{"formula": "a-SiO2 (4.1 OH/nm²)", "case": "etch step (*O)Si(OH)3 + H2O(g) → *OH + Si(OH)4(g) (H2O breaking the last Si-O back bond, with a neighbouring group of the surface as the proton's relay; once the site has reacted with 2 H2O), initial d(Si-O) = 1.61, 1.61, 1.63, 1.65 Å at the reacting Si, 1.63 Å bond broken, cell area 1.45 nm²", "xc": "r2SCAN+rVV10", "remark": "not checked against measurements; one patch of a glass that a learned potential made; one site of one small amorphous model; the surface is metastable, as it has a lower form", "energy of adsorption before reaction (negative = favourable) [eV]": -0.78, "energy of the separated products relative to the separated reactants [eV]": 0.80, "energy of reaction for the most favourable site examined, with reactants and products at infinite separation [eV]": 0.67, "ΔE_rxn from isolated reactants to adsorbed products (before desorption) [eV]": -0.32, "E_des of the gaseous product [eV]": 1.12}
{"formula": "2×1 reconstruction of the clean Si(001) surface", "case": "reaction Si2H6(g) → Si2H5* + H* (dissociative adsorption) at the two atoms of one dimer (bare Si and bare Si), 2.36 nm² slab cell", "xc": "HSE06-D3(BJ)//r2SCAN+rVV10", "remark": "not checked against measurements", "ΔE_ads before reaction (negative if bound) [eV]": -0.83, "reaction energy relative to the separated reactants [eV]": -2.69}
{"formula": "Si0.5Ge0.5(100), with OH on each dimer's Si and H on its Ge, on alternate sides of the row", "case": "etch step (*Ge)(*GeH)(*Si)Si(OH) + H2O(g) → (*Ge)(*GeH)Si(OH)2 + *SiH (H2O breaking the Si-Si back bond), at the Si that starts bonded to O at 1.66, Si at 2.36, Ge at 2.40 and Ge at 2.47 Å, whose 2.36 Å bond breaks, 1.22 nm² cell", "xc": "rev-vdW-DF2//r2SCAN+rVV10", "remark": "not checked against measurements; one random arrangement of the alloy", "energy of adsorption before reaction (negative = favourable) [eV]": -0.65, "reaction energy from separated reactants to product [eV]": -0.54}